Computed values

DFT-LDA predicts that B2 cobalt aluminide (ε_[001] = +2%, uniaxial) (remark: doubtful) has an avg. Fermi velocity v_F of 2.952 10⁵ m/s. DFT (PBE) gives hexagonal close-packed yttrium an avg. Fermi velocity v_F of 2.695 10⁵ m/s. DFT (PBE) predicts that fcc silver has an avg. Fermi velocity v_F of 14.18 10⁵ m/s, a free-carrier plasma energy averaged over all directions of 9.234 eV and a directionally averaged resistivity–mean free path product of 8.337 10⁻¹⁶ Ω m². When Ag (Fm-3m) is measured, the plasma energy is 9.12 eV (Drude model). DFT-LDA gives rock salt zinc selenide an avg. Fermi velocity v_F of 4.999 10⁵ m/s and an energy relative to zinc blende of 159.2 meV/atom. r2SCAN meta-GGA predicts that TiAl (titanium aluminide) in I41/amd has an avg. Fermi velocity v_F of 3.228 10⁵ m/s. r2SCAN+D3(BJ)-ATM predicts that D022 vanadium trialuminide in I4/mmm (+4.5% axial strain along [110] at fixed cross-section) has an avg. Fermi velocity v_F of 2.179 10⁵ m/s, a strain energy E_s of 26.38 meV/atom and a uniaxial stress (tension positive) of 12.29 GPa. DFT (PBEsol) predicts that hcp rubidium in P63/mmc (remark: doubtful) has an avg. Fermi velocity v_F of 6.695 10⁵ m/s. r2SCAN meta-GGA gives AuCu3-type ScIn3 in Pm-3m (remark: doubtful) an avg. Fermi velocity v_F of 6.041 10⁵ m/s. DFT (PBE) predicts that AgAl in P-3m1 has an avg. Fermi velocity v_F of 9.006 10⁵ m/s. r2SCAN meta-GGA predicts that VN (vanadium nitride) in P-6m2 (using the TaN cell parameters) has an avg. Fermi velocity v_F of 2.255 10⁵ m/s. rev-vdW-DF2 gives ZrOs in Pm-3m (remark: doubtful) an avg. Fermi velocity v_F of 7.165 10⁵ m/s. DFT (PBEsol) gives AlMg in Fd-3m (using the LiAl cell parameters) (remark: doubtful) an avg. Fermi velocity v_F of 10.18 10⁵ m/s.